{"formula": "ordered Mg0.5Zn0.5S0.5Se0.5", "sg": "#156", "case": "at 6 GPa", "xc": "GW (G0W0 from PBE)", "theoretical lowest direct bandgap [eV]": 3.393}